First-principles data

transition-state theory on r²SCAN+rVV10 gives the reaction Si3H8(g) → Si2H5* + SiH3* (dissociative adsorption) at neighbouring atoms of two dimers in one row (bare Si and bare Si) on H-terminated Si(001)-(2×1) except at the reaction site (2.36 nm² simulation cell) (remark: this method missed its lab check on barriers) a base-10 logarithm of the per-site rate (s⁻¹, per free site) of barrier crossing from the gas at 1 Torr and 400 °C of 1.8, a base-10 logarithm of the per-site rate (s⁻¹, per free site) of barrier crossing from the gas at 1 Torr and 600 °C of 1.6, a base-10 logarithm of the per-site rate (s⁻¹, per free site) of barrier crossing from the gas at 1 Torr and 800 °C of 1.6, a base-10 logarithm of the per-site rate (s⁻¹, per free site) of barrier crossing from the gas at 1 Torr and 1000 °C of 1.5, a log10 of the rate constant in s⁻¹ from the adsorbed state at 400 °C of 9.9 and a log10 of the rate constant in s⁻¹ from the adsorbed state at 600 °C of 10.4.